r2SCAN run on CuGa2PSe2 (space group I-4m2) finished: K0 = 76 GPa
rVV10 run on monoclinic PtTa2S4Se2 (space group C2/m) finished: K0 = 45 GPa